Simulation summary

r2SCAN run on LaAg2Al2 (P4/nmm) (remark: metallic, and in good metals electrons carry most of the heat) finished: Pugh's ductility index (B/G) = 2.43, longitudinal elastic wave velocity (v_l) = 4.49 km s⁻¹, transverse elastic wave velocity v_t = 2.32 km s⁻¹, v_m = 2.59 km s⁻¹, Debye characteristic temperature = 278 K, lower limit of lattice thermal conductivity = 0.66 W/(m·K)
r2SCAN run on La3Rh2Pt2Ge4 (Immm) finished: bare plasma frequency ω_pl = 2.77 eV, Fermi-surface rms average of v_F = 3.30 ×10⁵ m/s, bulk resistivity × electron mean free path = 24.2 ×10⁻¹⁶ Ω m², ω_p,min = 2.33 eV, largest principal value of ω_p = 3.45 eV, electrical resistivity times electron mean free path (ρ·λ) for transport along the best axis = 15.4 ×10⁻¹⁶ Ω m²
r2SCAN+rVV10 run on PtZr6Br15 (Im-3m) finished: bare conduction-electron plasma energy E_p = 1.14 eV, lowest volume plasmon energy E_p = 19.27 eV, solar absorptance at zero transmittance = 79 %, luminous transmittance T_lum for a 10 nm thin film = 73 %, average imaginary part of the interband relative permittivity (800–2500 nm) = 0.61
r2SCAN+U run on SrCrCmZrO6 (R3m) finished: electron density-of-states effective mass = 33 m₀, conduction band effective density of states N_c at 300 K = 4.8e+21 per cm³, ΔE to next CB (same spin) = 0.11 eV, hole eff. mass = 5.1 m₀, hole density-of-states effective mass = 9.0 m₀, effective valence band density of states (300 K) = 6.8e+20 per cm³
r2SCAN+rVV10 run on BaSrAu (I4mm) finished: reflectivity at 450 nm = 40 %, reflectivity at 550 nm = 62 %, reflectivity at 633 nm = 64 %, reflectivity at 650 nm = 65 %
r2SCAN run on YMg5Pt2 (Immm) finished: principal EFG component V_zz at the Y site = 11.8 ×10²¹ V/m², (V_xx − V_yy)/V_zz at the Y site = 0.01
r2SCAN run on Hf4GaC2As (P-6m2) finished: average Bader charge of Hf = 1.76 e, average Bader charge of Ga = -1.13 e, average Bader charge of C = -2.25 e, average Bader charge of As = -1.42 e
r2SCAN run on Hf4GaN2 (Cmcm) finished: bare conduction-electron plasma energy E_p = 3.48 eV, smallest principal Drude plasma energy ħω_p = 2.43 eV, lowest volume plasmon energy E_p = 17.69 eV, solar absorptance at zero transmittance = 47 %, luminous transmittance T_lum for a 10 nm thin film = 29 %, width of the energy range where the principal components of Re ε differ in sign = 0.00 eV